Calculations on (Zn, Hf)-codoped w-GaN with Zn on 16.7% and Hf on 16.7% of cation sites (zero pressure, single Ga₃₂Zn₈Hf₈N₄₈ SQS realization, uniform (no nucleation or domain walls) switching through the layered hexagonal structure) with PBEsol (remark: not checked against measurements) yield a switching barrier of 265.5 meV per formula unit, an energy of the reversed state relative to the start, with the dopants left in place of -3.9 meV per formula unit and a spontaneous polarization (half the charge switched along c) of 123.2 μC/cm².
With LDA, we obtain for GaN (wurtzite), Hf content 6.25% of cation sites, compensating cation vacancies 2.08% of cation sites (0 GPa, one Ga₄₄Hf₃N₄₈ quasirandom supercell, lowest of the unconstrained ferroelectric switching paths found, 48 formula units) (remark: not checked against measurements) a switching barrier of 105.2 meV per formula unit.
With r2SCAN+rVV10, we obtain for GaN (wurtzite, P6_3mc) ((0001)-oriented film at -2% biaxial strain, lowest unconstrained polarization-switching path found for 48 formula units) (remark: not checked against measurements) a switching barrier of 141.5 meV per formula unit.
Calculations on polar orthorhombic ZrO₂ (space group 29) with a cation-site Ti fraction of 6.25% (ε = -3% (biaxial), (001) film, Zr₃₀Ti₂O₆₄ SQS supercell, uniform P reversal, spacer and polar layers trading places) with LDA (remark: not checked against measurements) yield a switching barrier of 40.9 meV per formula unit, an energy of the reversed state relative to the start, with the dopants left in place of 0.0 meV per formula unit and a spontaneous polarization (half the charge switched along c) of 66.3 μC/cm².
Calculations on layer-ordered wurtzite AlN with B on 25% of cation sites, filling one basal plane after the next adjacent one (Al₃₆B₁₂N₄₈ cell at zero stress, most favorable ferroelectric switching path found without constraints in 48 formula units) with LDA (remark: not checked against measurements) yield a switching barrier of 67.8 meV per formula unit.
With LDA, we obtain for orthorhombic Pca2_1 HfO₂ with La and Ce on 6.25% and 3.12% of the cation sites and compensating V_O on 1.56% of the O sites (zero stress, single Hf₂₉La₂CeO₆₃ SQS, homogeneous polarization switching via the tetragonal phase) (remark: not checked against measurements; the tetragonal structure is distorted) a switching barrier of 57.9 meV per formula unit, an energy of the reversed state relative to the start, with the dopants left in place of 34.0 meV per formula unit and a spontaneous polarization (half the charge switched along c) of 48.2 μC/cm².
With HSE06 on r2SCAN+rVV10 geometries, we obtain for polar orthorhombic (Pca21) HfO2 with Sr on 3.12% of the cation sites and compensating vacancies on 1.56% of the O sites ((111) film at -1% biaxial strain, one quasi-random Hf31SrO63 cell, uniform polarization reversal with the polar and spacer layers swapping roles) (remark: not checked against measurements) a switching barrier of 66.2 meV per formula unit.
With LDA, we obtain for wurtzite ZnO with Cd on 8.33% of the cation sites (stress-free, one quasi-random Zn44Cd4O48 cell, uniform polarization reversal through the layered hexagonal structure) (remark: not checked against measurements) a switching barrier of 119.8 meV per formula unit, an energy of the reversed state relative to the start, with the dopants left in place of 0.0 meV per formula unit and a spontaneous polarization (half the charge switched along c) of 86.2 μC/cm².
With r2SCAN+rVV10, we obtain for Al₀.₇₅Sc₀.₂₅N (wurtzite), La content 12.5% of cation sites (0 GPa, one Al₃₀Sc₁₂La₆N₄₈ quasirandom supercell, lowest of the unconstrained ferroelectric switching paths found, 48 formula units) (remark: not checked against measurements) a switching barrier of 42.9 meV per formula unit.
Calculations on polar orthorhombic (Pca21) HfO₂ ((001) film, biaxial strain ε = -2%, uniform switching, oxygen passing through the cation planes via the Pbcm structure) with RPA@r2SCAN on r2SCAN+rVV10 geometries (remark: not checked against measurements) yield a switching barrier of 181.8 meV per formula unit.
With PBEsol, we obtain for polar orthorhombic ZrO₂ (space group Pca2_1) with 3.12% of the cations replaced by Gd and 1.56% of the anions replaced by F (zero stress, single Zr₃₁GdO₆₃F SQS, homogeneous polarization switching via the tetragonal phase) (remark: not checked against measurements) a switching barrier of 39.9 meV per formula unit, an energy of the reversed state relative to the start, with the dopants left in place of 2.5 meV per formula unit and a spontaneous polarization (half the charge switched along c) of 52.4 μC/cm².
Calculations on ZnO (wurtzite), Sc content 4.17% of cation sites, compensating cation vacancies 2.08% of cation sites (0 GPa, one Zn₄₅Sc₂O₄₈ quasirandom supercell, lowest of the unconstrained ferroelectric switching paths found, 48 formula units) with LDA (remark: not checked against measurements) yield a switching barrier of 53.5 meV per formula unit.
Calculations on orthorhombic Pca2_1 Hf₀.₅Zr₀.₅O₂ with Y and Gd on 3.12% and 3.12% of the cation sites and compensating V_O on 1.56% of the O sites (zero external stress, one special quasi-random Hf₁₅Zr₁₅YGdO₆₃ cell, domain-wall-free switching with interchange of the spacer and polar layers) with HSE06 on r2SCAN+rVV10 geometries (remark: not checked against measurements) yield a switching barrier of 46.2 meV per formula unit.
With r²SCAN, we obtain for Zn-substituted wurtzite GaN, 18.8% on cation sites, with 6.25% of N sites vacant to compensate (0 GPa, one Ga₃₉Zn₉N₄₅ quasirandom supercell, lowest of the unconstrained ferroelectric switching paths found, 48 formula units) (remark: not checked against measurements) a switching barrier of 91.0 meV per formula unit.
Calculations on polar o-Hf₀.₅Zr₀.₅O₂ with 6.25% of the cations replaced by La and 1.56% of the O sites left vacant as compensation ((001)-oriented film at 0% epitaxial strain, biaxial, one Hf₁₅Zr₁₅La₂O₆₃ special quasirandom structure, uniform switching through the Pbcm phase, oxygen ions passing through the cation planes) with LDA (remark: not checked against measurements) yield a switching barrier of 138.5 meV per formula unit, an energy of the reversed state relative to the start, with the dopants left in place of 4.5 meV per formula unit and a spontaneous polarization (half the charge switched along c) of 65.7 μC/cm².
Calculations on orthorhombic Pca2_1 HfO₂ with La and Ti on 12.5% and 6.25% of the cation sites and compensating V_O on 3.12% of the O sites (zero external stress, single Hf₂₆La₄Ti₂O₆₂ SQS cell, concerted ferroelectric switching by O migration across the cation layers via Pbcm) with HSE06 on r2SCAN+rVV10 geometries (remark: not checked against measurements; the polar phase is strongly distorted; includes an atom's hop to another site) yield a switching barrier of 257.7 meV per formula unit.
Calculations on polar orthorhombic (Pca21) Hf0.75Zr0.25O2 with uncompensated vacancies on 3.12% of the O sites (stress-free, one quasi-random Hf24Zr8O62 cell, lowest unconstrained path found for polarization reversal in 32 formula units) with r²SCAN (remark: not checked against measurements; a path that begins at a vacancy wasn't tried) yield a switching barrier of 59.6 meV per formula unit.
With HSE06 on r2SCAN+rVV10 geometries, we obtain for Hf₀.₇₅Zr₀.₂₅O₂ in the polar orthorhombic phase (space group Pca2_1, No. 29) with uncompensated V_O on 1.56% of O sites (zero stress, single Hf₂₄Zr₈O₆₃ SQS, homogeneous polarization switching via the tetragonal phase) (remark: not checked against measurements) a switching barrier of 67.6 meV per formula unit.
With PBEsol, we obtain for AlN (wurtzite), Sc content 33.3% of cation sites (zero pressure, single Al₃₂Sc₁₆N₄₈ SQS realization, uniform (no nucleation or domain walls) switching through the layered hexagonal structure) (remark: not checked against measurements) a switching barrier of 52.7 meV per formula unit and an energy of the reversed state relative to the start, with the dopants left in place of 1.3 meV per formula unit.
With PBEsol, we obtain for polar o-HfO₂ with 3.12% of the cations replaced by Mg and 1.56% of the O sites left vacant as compensation ((001) thin film, -2% epitaxial strain, one Hf₃₁MgO₆₃ SQS supercell, lowest unconstrained path found for ferroelectric switching of 32 f.u.) (remark: not checked against measurements; the path passes a structure below both polar states) a switching barrier of 28.3 meV per formula unit.
Calculations on Al₀.₆₇Sc₀.₃₃N (wurtzite), La content 16.7% of cation sites (0 GPa, one Al₂₄Sc₁₆La₈N₄₈ quasirandom supercell, lowest of the unconstrained ferroelectric switching paths found, 48 formula units) with PBEsol (remark: not checked against measurements) yield a switching barrier of 32.3 meV per formula unit.
With LDA, we obtain for polar o-Hf₀.₅Zr₀.₅O₂ with 3.12% of the cations replaced by Ca and 1.56% of the O sites left vacant as compensation ((001) thin film, -2% epitaxial strain, one Zr₁₆Hf₁₅CaO₆₃ SQS supercell, lowest unconstrained path found for ferroelectric switching of 32 f.u.) (remark: not checked against measurements; the path passes a structure below both polar states) a switching barrier of 31.9 meV per formula unit.
With r2SCAN+rVV10, we obtain for orthorhombic Pca2_1 ZrO₂:Y (6.25% of cation sites) with compensating vacancies on 1.56% and additional uncompensated vacancies on 3.12% of the O sites (zero stress, single Zr₃₀Y₂O₆₁ SQS, homogeneous polarization switching via the tetragonal phase) (remark: not checked against measurements) a switching barrier of 48.8 meV per formula unit, an energy of the reversed state relative to the start, with the dopants left in place of 34.7 meV per formula unit and a spontaneous polarization (half the charge switched along c) of 48.2 μC/cm².
Calculations on AlN (wurtzite), B content 16.7% of cation sites ((0001) thin film, +1% epitaxial strain, one Al₄₀B₈N₄₈ SQS supercell, lowest unconstrained path found for ferroelectric switching of 48 f.u.) with r²SCAN (remark: not checked against measurements) yield a switching barrier of 72.9 meV per formula unit.
With r2SCAN+rVV10, we obtain for GaN (wurtzite), B content 16.7% of cation sites ((0001) thin film, +3% epitaxial strain, one Ga₄₀B₈N₄₈ SQS supercell, lowest unconstrained path found for ferroelectric switching of 48 f.u.) (remark: not checked against measurements) a switching barrier of 98.5 meV per formula unit.
With r²SCAN, we obtain for GaN (wurtzite), Yb content 25% of cation sites (0 GPa, one Ga₃₆Yb₁₂N₄₈ quasirandom supercell, lowest of the unconstrained ferroelectric switching paths found, 48 formula units) (remark: not checked against measurements) a switching barrier of 79.6 meV per formula unit.
Calculations on polar orthorhombic (Pca21) ZrO2 with Y on 6.25% of the cation sites and Nb on 6.25% of the cation sites (stress-free, one quasi-random Zr28Y2Nb2O64 cell, uniform polarization reversal with oxygen crossing the cation planes, through Pbcm) with r²SCAN (remark: not checked against measurements) yield a switching barrier of 135.0 meV per formula unit, an energy of the reversed state relative to the start, with the dopants left in place of 0.7 meV per formula unit and a spontaneous polarization (half the charge switched along c) of 68.2 μC/cm².
Calculations on orthorhombic Pca2_1 Hf₀.₅Zr₀.₅O₂ with La and Ge on 6.25% and 3.12% of the cation sites and compensating V_O on 1.56% of the O sites (zero stress, single Zr₁₅Hf₁₄La₂GeO₆₃ SQS, homogeneous polarization switching via the tetragonal phase) with HSE06 on r2SCAN+rVV10 geometries (remark: not checked against measurements; includes an atom's hop to another site) yield a switching barrier of 36.8 meV per formula unit.
With HSE06 on r2SCAN+rVV10 geometries, we obtain for Al₀.₇₅Sc₀.₂₅N (wurtzite), Lu content 12.5% of cation sites (zero pressure, single Al₃₀Sc₁₂Lu₆N₄₈ SQS realization, uniform (no nucleation or domain walls) switching through the layered hexagonal structure) (remark: not checked against measurements) a switching barrier of 98.9 meV per formula unit.
With LDA, we obtain for wurtzite GaN with Sc on 41.7% of the cation sites ((0001) film at +1% biaxial strain, one quasi-random Ga28Sc20N48 cell, lowest unconstrained path found for polarization reversal in 48 formula units) (remark: not checked against measurements) a switching barrier of 68.1 meV per formula unit.
With r²SCAN, we obtain for GaN (wurtzite), B content 16.7% of cation sites (zero pressure, single Ga₄₀B₈N₄₈ SQS realization, uniform (no nucleation or domain walls) switching through the layered hexagonal structure) (remark: not checked against measurements) a switching barrier of 384.8 meV per formula unit and an energy of the reversed state relative to the start, with the dopants left in place of 4.7 meV per formula unit.
Calculations on polar orthorhombic Hf₀.₅Zr₀.₅O₂ (space group 29) with a cation-site Ce fraction of 6.25% ((111)-oriented film at +2% epitaxial strain, biaxial, one Hf₁₅Zr₁₅Ce₂O₆₄ special quasirandom structure, uniform switching through the Pbcm phase, oxygen ions passing through the cation planes) with LDA (remark: not checked against measurements) yield a switching barrier of 162.6 meV per formula unit, an energy of the reversed state relative to the start, with the dopants left in place of -6.8 meV per formula unit and a spontaneous polarization (half the charge switched along c) of 71.6 μC/cm².